Computed values

| Crystal | Symmetry | Method | Result |
|---|---|---|---|
| Ti5C4N | Immm | DFT (r2SCAN) | permittivity at 633 nm (ε1) 11; permittivity at 633 nm (ε2) 15 |
| KCu3P3O8F6 | C2/c, #15 | r²SCAN+U | energy above hull 19 meV/atom; density 3.43 g/cm³ |